r2SCAN+rVV10 predicts that AlGeTe (R-3m) has a net magnetic moment μ of 0.00 μ_B/atom. DFT-r2SCAN predicts that Ga6Ge2Ir4Mn (I4_122) has a net magnetic moment μ of 0.00 μ_B/atom.